Formula & System & Functional & Remark & Result \\
\hline
MoOF4 adsorbed on Mo(110) precovered with 10.7 O per nm² & 1.12 nm² cell & rev-vdW-DF2 & the layer rearranges into a higher form than its reference, and a lower one may exist; an adsorbed state may be short-lived; the layer has a lower arrangement that the search missed & nearest-neighbor distance from adsorbate Mo to surface Mo 2.77 angstrom; nearest-neighbour F_ads–Mo_surf distance 2.11 angstrom; nearest-neighbour O_ads–Mo_surf distance 2.06 angstrom; longest intra-adsorbate Mo-F bond length 2.05 angstrom; intramolecular Mo–O bond length of the adsorbed species 2.01 angstrom \\
MoCl$_5$ adsorbed on a silicon-terminated Mo$_3$Si(110) slab precovered with 17.7 molybdenum atoms per nm² & slab area 1.35 × 10⁻¹⁴ cm² per cell & rev-vdW-DF2 & an adsorbed state may be short-lived; it may split as it lands & nearest-neighbor distance from adsorbate Mo to surface Mo 2.93 angstrom; nearest-neighbour Cl_ads–Mo_surf distance 2.42 angstrom; longest intra-adsorbate Mo-Cl bond length 2.60 angstrom \\